DFT results

Mn/Nb(100) (single adatom) by transition-state theory on RPBE with r²SCAN+rVV10's prefactor (remark: the same calculation in r2SCAN+rVV10 missed its lab check on barriers; functionals disagree on its spin) -> hopping rate per path in the easiest direction at 25 °C 0.00059 s⁻¹, hopping rate per path in the easiest direction at 100 °C 0.87 s⁻¹, hopping rate per path in the easiest direction at 250 °C 3600 s⁻¹, hopping rate per path in the easiest direction at 400 °C 360000 s⁻¹
4H-SiC, vanadium at the silicon position, 4H polytype, charge -1, spin 1, on the quasi-cubic site of Si, about C3v symmetry, nucleus: C with 3 Si at 1.85 Å and 1 V at 2.06 Å, 2.06 Å from the atom with the most spin by HSE06 -> carbon-13 contact hyperfine coupling -13.6 MHz, b(¹³C) (where A∥ = a + 2b) 0.62 MHz, Voronoi spin population of the atom 0.002 electrons, s contribution to the site's PAW-sphere spin magnetisation -0.004 electrons, spin-up minus spin-down p occupation in the atom's PAW sphere -0.018 electrons
Ge-Si bond breaking by H2O in the water-solvated GeH2(SiH3)-SiH3 cluster model of SiGe, 6 further explicit waters, in pure water, direct path with no adduct by PBE0-D3(BJ)/SMD//B3LYP-D4 (remark: this method missed its lab check; in ωB97M-V/SMD it lies below a neighboring minimum, so is no barrier from that side) -> G(TS2, 2 H transfers) − G(separated reactants) at 25 °C 167.7 kJ/mol
m-ZrO2, defect pair of silicon at the zirconium position and titanium at the zirconium position, charge +1, spin 1/2, about C1 symmetry, nucleus: Zr with 7 O at 2.04 to 2.27 Å, 2.24 Å from the atom with the most spin by HSE06 (remark: a lower, rearranged state exists; the isotropic part lacks core polarization) -> b(⁹¹Zr) (axial hf coupling, A∥ = a + 2b) 0.29 MHz
tetragonal HfSiO4 (space group No. 141), defect pair of fluorine at the oxygen position and a vacancy on the hafnium sublattice, charge -1, C1 symmetry, local vibrational mode: the 2nd highest of 3 found about its light atoms, mainly a stretch of Si-O, in a phonon gap by RPBE at r²SCAN's lattice (remark: its lab check passed, but had no case like this) -> harmonic vibrational frequency 761 cm-1
clean β-Si3N4(0001) surface, C atom (in C4H10AlO; bonded to H, O and 2 C) of the adsorbed product of the step AlMe2(OiPr) → AlMe(OiPr)* + Me*, coverage 0.67 per nm² by HSE06 ΔSCF on r²SCAN+rVV10 geometries (remark: its lab check passed, but had no case like this; the surface is metastable, as it has a lower form; the product may have lower forms) -> C 1s core ionization energy (relative to the vacuum level of the surface with no adsorbate, calibrated using one experimental peak) 292.59 eV
a 4-atom Sb cluster on Ru(0001), with a full layer of H in fcc hollows, lowest heaped or upright form by r²SCAN+rVV10 -> shortest Sb-Sb bond length in the cluster 2.84 Å, shortest interatomic distance to H in the surface 2.28 Å, cluster net charge from Bader analysis 0.76 e, ms of the cluster (Hirshfeld, net) 0.0 μ_B, adhesion energy of the cluster to the support, without cluster relaxation energy (positive = attractive) 4.95 eV
amorphous indium gallium zinc oxide with an atomic ratio of In:Ga:Zn = 2:1:1, O atom (bonded to 3 In and 1 Zn; 2.75 Å from the defect) at an O vacancy (charge +2; the missing O was bonded to 2 In and 1 Ga; nearest metals In at 2.0 Å, In at 2.3 Å, Ga at 2.5 Å, In at 3.1 Å and In at 3.4 Å) by r2SCAN (remark: not checked against measurements; a learned potential made the glass; includes a lasting rearrangement of the glass; without the cell's charged background, about 0.2 eV higher per unit of positive charge; with the core hole its sign may differ) -> initial-state O 1s core-level binding energy shift relative to the O average in the defect-free film 0.29 eV, defect-induced initial-state shift in the O 1s binding energy of the same atom 0.41 eV